Computed values

| crystal | space group | theory | remark | formation energy [eV/atom] |
|---|---|---|---|---|
| Pb2TiSnO6 | P4mm | LDA | doubtful: it includes the strain energy of another functional's geometry | -2.0 |
| NiPt2RuSi2 | R-3m | LAK | doubtful: it includes the strain energy of another functional's geometry | 0.0 |
| NbZrBa2O6 | P4/mmm | PBE | - | -3.1 |
| SnSi2GeO8 | P2 | MACE-MPA-0 (machine-learned potential) | - | -2.2 |